First-principles data

compound	symmetry	method	remark	ΔE_mix vs. R3̄c LaAlO₃ and R3̄c YAlO₃ [meV per atom]
Al₂YLaO₆	R32	WC	doubtful: it includes the strain energy of another functional's geometry	15.39